Within AM05, MnVAs2 [P-3m1] is found to have a density of states within about 0.2 eV of the Fermi level of 0.809 states/eV per atom, a mean Fermi velocity of 2.626 10⁵ m/s, a spin polarisation near the Fermi level of -17.37 % and a largest spin moment on one atom of 2.404 μB.
NiCu [C2/m] (+2.4% uniaxial strain along [010]) was studied in LDA (remark: doubtful), where its density of states within about 0.2 eV of the Fermi level equals 1.036 states/eV per atom.
Within PBE, L12 Ni3Pt [Pm-3m] is found to have a density of states within about 0.2 eV of the Fermi level of 1.572 states/eV per atom, a spin polarisation near the Fermi level of -65.65 % and a largest spin moment on one atom of 0.723 μB.
Ta2VN3 [P-62m] was studied in PBE, where its density of states within about 0.2 eV of the Fermi level equals 0.202 states/eV per atom.
Within PBEsol, ScTiC2 [R-3m] is found to have a density of states within about 0.2 eV of the Fermi level of 0.431 states/eV per atom and a mean Fermi velocity of 5.646 10⁵ m/s.
Within PBE, CuAl [Pm-3m] is found to have a density of states within about 0.2 eV of the Fermi level of 0.321 states/eV per atom and a mean Fermi velocity of 9.020 10⁵ m/s.
TiBiFe2O6 [R3] was studied in SCAN, where its density of states within about 0.2 eV of the Fermi level equals 0.698 states/eV per atom and its largest spin moment on one atom equals 3.806 μB.
Within RPBE, a 2D slab of ZrSnSe4 is found to have a density of states within about 0.2 eV of the Fermi level of 0.228 states/eV per atom.